First-principles data

formula & space group & case & functional & energy of substitution [eV] \\
\hline
AgInTe2 & I-42d & Sc substituting for Ag, 1 in 8 & DFT (PBEsol) & -0.49 \\
Hf$_4$S$_5$Se$_3$ & P3m1 & Nb$_{\mathrm{Hf}}$ center (site 2 of 4), site fraction 1/12 & rVV10 & 2.02 \\